Task: estimate the vdW-DF2 result for RuCp2 adsorbed on bare θ-TaN(0001), ending in Ta (molecular adsorbate, areal density 1.12 nm⁻²) (remark: partly dissociated, with a bond stretched by over 18%; the surface is metastable, as it has a lower form).
Answer: shortest bond length between an Ru atom of the adsorbate and an Ta atom of the surface 2.62 Å

Task: estimate the rev-vdW-DF2 result for Ru(EtCp)2 adsorbed on bare Ta(110) (molecular adsorbate, areal density 0.81 nm⁻²) (remark: partly dissociated, with a bond stretched by over 18%; at best metastable, as a reacted form is lower in r2SCAN+rVV10).
Answer: shortest bond length between an Ru atom of the adsorbate and an Ta atom of the surface 2.86 Å